aqueous cleavage of the Si-N bond of Si(OSi(OH)3)(OH)2-NHSiH3 (a cluster model of nitride with silica on it) by H2F3⁻, 3 further explicit waters, etchant at 1 mol/L, associative path
functional: LC-ωPBE-D3(BJ)/SMD//B3LYP-D4
remark: this method missed its lab check
Gibbs free energy of association of the separated reactants into the reactant complex at 25 °C: 16.2 kJ mol⁻¹
free energy of the Si–F bond-forming transition state TS1 relative to the isolated reactants at 25 °C: 41.7 kJ mol⁻¹
Gibbs free energy change for forming the intermediate adduct from the separated reactants at 25 °C: -19.3 kJ mol⁻¹
Gibbs free energy of TS2 (Si–N bond cleavage) relative to the separated reactants at 25 °C: -3.6 kJ mol⁻¹
ΔG of the product complex vs. separated reactants (25 °C): -50.3 kJ mol⁻¹

gaseous MnO3Cl, name: chlorotrioxomanganese
functional: G0W0@ωB97X-D3(BJ)//ωB97X-D3(BJ)
remark: not checked against measurements
binding energy of occupied level 7, counted from the highest, with levels of like energy grouped: 16.9 eV
binding energy of occupied level 8, counted from the highest, with levels of like energy grouped: 25.7 eV
binding energy of occupied level 9, counted from the highest, with levels of like energy grouped: 30.1 eV
binding energy of occupied level 10, counted from the highest, with levels of like energy grouped: 30.7 eV

clean (111) surface of aluminum, gain peak (mostly the C-H stretch of CH3 bonded to N; the lower in wavenumber of 2 such) in the infrared difference spectrum (after less before, reacting groups only, field normal to the surface, 20 cm-1 line width) of the step SiMe3(NMe2) → SiMe3* + NMe2*, 1.1 nm² cell
functional: r²SCAN+rVV10
remark: not checked against measurements; the product may have lower forms
IR intensity increase ΔI per cell, as one line of the same peak height: 23 km/mol

a 6-atom Mg cluster on hydroxylated monoclinic HfO2(-111), with 2.3 terminal OH and 2.3 bridging OH per nm², lowest form found, unreacted with the surface
functional: HSE06+D3(BJ)//r²SCAN+rVV10
remark: the same calculation in r2SCAN+rVV10 missed its lab check
energy gain per atom on clustering of isolated adatoms (positive if clustering is favourable): 0.42 eV
E_b = (E_slab + n E_atom − E_cluster/slab)/n: 1.17 eV
reaction energy for dissociation into adsorbed fragments of 4 and 2 atoms: 0.18 eV

indium zinc oxide (amorphous, 1 In per 2 Zn), In atom (bonded to 5 O; to 6 O without the defect; 2.88 Å from the defect) at interstitial H (charge -1; as a hydroxyl; nearest metals Zn at 2.2 Å, Zn at 2.5 Å, Zn at 2.6 Å, In at 2.8 Å and In at 2.9 Å)
functional: r2SCAN meta-GGA
remark: such values missed their lab check, which had only other elements; a learned potential made the glass; it may ionize in a larger cell; metals trap two of the electrons, and in HSE06 such forms are almost never as stable as charge +1
QCC C_Q for In-115: -232 MHz
quadrupolar asymmetry parameter η_Q: 0.40

amorphous InGaZnO_x (In/Ga/Zn molar ratio 1/1/2), Zn atom (bonded to 4 O; 3.77 Å from the defect) at an O vacancy with one H 3.7 Å away (charge -1; as H on metal; the missing O was bonded to 2 Ga and 1 Zn; the metals nearest to the vacant site are Zn at 1.4 Å, In at 1.9 Å, Zn at 2.3 Å, Ga at 3.0 Å and Zn at 3.3 Å)
functional: r2SCAN meta-GGA
remark: not checked against measurements; a learned potential made the glass; metals trap two of the electrons, and in HSE06 such forms are almost never as stable as charge +1; without the cell's charged background, about 0.2 eV higher per unit of positive charge; with the core hole its sign may differ
initial-state ΔBE(Zn 1s) vs. the Zn mean in the defect-free film: -0.05 eV
initial-state chemical shift of the Zn 1s XPS binding energy from the same atom's defect-free value: -0.22 eV

substitutional H on an O site in amorphous indium silicon oxide (In/Si = 5/1), mean over sites
functional: r2SCAN meta-GGA
remark: a learned potential made the glass; not checked against measurements
vacancy-filling energy per H relative to H2 gas, with charge 0 empty and +1 filled and the Fermi energy at the conduction-band minimum (negative if favorable): -0.83 eV
vacancy-filling energy per H relative to H2 gas, with charge +2 empty and +1 filled and the Fermi energy at the conduction-band minimum (negative if favorable): 0.04 eV

hydroxylated α-cristobalite SiO2(101) (single silanols, 4.9 OH/nm²), band of the bend of OH bonded to Si (mixed with the Si-O stretch of OH bonded to Si; motion of the slab's own bonds; 2 modes per cell) at the reacting site before the step O-H* + SiMe3Cl → O-SiMe2Cl* + CH4, 1.6 nm² cell
functional: rev-vdW-DF2
remark: not checked against measurements
infrared band strength per cell for out-of-plane polarisation: 22 km/mol

gaseous AlCl3(AsH3), name: (arsine)trichloroaluminium
functional: G0W0@ωB97X-D3(BJ)//ωB97X-D3(BJ)
remark: not checked against measurements
binding energy of occupied level 2, counted from the highest, with levels of like energy grouped: 11.3 eV
binding energy of occupied level 3, counted from the highest, with levels of like energy grouped: 11.7 eV
binding energy of occupied level 4, counted from the highest, with levels of like energy grouped: 12.0 eV
binding energy of occupied level 5, counted from the highest, with levels of like energy grouped: 13.3 eV
binding energy of occupied level 6, counted from the highest, with levels of like energy grouped: 13.3 eV
binding energy of occupied level 7, counted from the highest, with levels of like energy grouped: 15.1 eV

clean Ta-terminated θ-TaN(0001), ordered monolayer of the amine C12H27N (R-NH2 → RNH2*, R = dodecyl), 4.48 molecules per nm², 1 per cell
functional: r²SCAN+rVV10 on rev-vdW-DF2 geometries
remark: this kind of calculation missed its lab check; such changes were mostly too negative
work function shift relative to the uncoated surface: -3.05 eV

AlNi in Pm-3m, atomic nitrogen adsorbed on the (110) surface, unreconstructed, with the step along [1-11], on the vicinal (5 4 -1) surface with terraces 10.5 Å wide, one N per 9.9 Å of step, with N in the terrace's middle, bonded to 2 Ni of the terrace and 2 Al of the terrace
functional: GGA-PBEsol
perpendicular distance d_⊥ above the bulk-terminated terrace: 0.44 angstrom
shortest nitrogen-nickel distance: 1.84 angstrom

the reaction Ni(iPr-amd)2* → Ni(iPr-amd)* + iPr-amd* on Ni/Si-terminated NiSi(111) precovered with 0.6 iPr-amd per nm², 1.54 nm² cell, iPr-amd: N,N'-diisopropylacetamidinate
functional: RPBE//rev-vdW-DF2
remark: the surface itself rearranges; the layer rearranges into a higher form than its reference, and a lower one may exist; the clean surface was searched harder than the layer; DFT didn't follow the whole path; it binds differently on the clean surface; the clean surface's value is doubtful
E_TS(covered) − E_TS(clean), both relative to the gas phase: 2.24 eV